Calculated properties

InGa3BNP4 [Cm] by r²SCAN (remark: doubtful: it includes the strain energy of another functional's geometry) => energy of mixing from Ga4BNP4 and In4BNP4 in the Cm structure 16.15 meV/atom